| Crystal | Space group | Functional | Computed band-gap energy (incl. SOC) [eV] |
|---|---|---|---|
| LaRh$_2$Pt$_3$ | Cmmm | r2SCAN | 0.00 |
| La4AlSn3 | Pmm2 | r2SCAN | 0.00 |
| Sr$_2$HfZrAs$_4$ | P2/m | HSE06 | 0.00 |
| Sn$_3$BiAs$_4$ | Cmmm | r2SCAN+rVV10 | 0.00 |
| La$_8$GeTe$_4$S$_3$ | R-3m | HSE06 | 0.00 |
| Ni₃AuN | Pm3̄m | r2SCAN | 0.00 |
| Sr$_3$Sn$_4$Bi | I4/mcm | r2SCAN | 0.00 |
| Mg14NbSn | Amm2 | r2SCAN | 0.00 |
| FeRh$_{12}$Ir$_3$ | P4/mmm | r2SCAN | 0.00 |
| La$_6$Sb$_2$TeSe$_3$ | C2/m | HSE06 | 0.00 |
| Fr$_2$NaHgF$_6$ | Fm-3m | r2SCAN | 0.00 |
| NbPt$_2$Se$_3$ | P2$_1$/m | HSE06 | 0.00 |